Calculated properties

formula  symmetry  functional  calculated direct gap Eg^dir [eV]  experiment
BaSi2-type barium digermanide  -  r2SCAN+rVV10  0.86  band gap 1.0 eV (orthorhombic)
KCuS  Cmcm  HSE06  2.67  -